{"compound": "bare cubic TaN(100), distorted", "system": "surface Ta atom (bonded to 5 N, and to 2 F and W of the adsorbate; level with the adsorbate-free surface's top heavy atom) beside intact adsorbed WF6, coverage 0.65 per nm²", "method": "RPBE ΔSCF on r2SCAN+rVV10 geometries", "remark": "its lab check passed, but had no case like this; the thin slab distorts; the surface is metastable, as it has a lower form; a lower magnetic state wasn't used; the slab is probably too thin, so it may be 0.4 eV off; a bond of the surface opens", "core-level Ta 4f7/2 binding-energy shift (relative to the substrate's own line) [eV]": 0.03}